Calculated properties

Formula  Space group  Case  Functional  Result
Cu2GeSSe2  Cm, no. 8  N_{S}, 1 of 6 replaced  PBEsol  calculated E_gap (HOMO-LUMO) 0.000 eV
Sn2GeTeSe3  Cm, no. 8  -  r2SCAN  volume 27.3 Å³/atom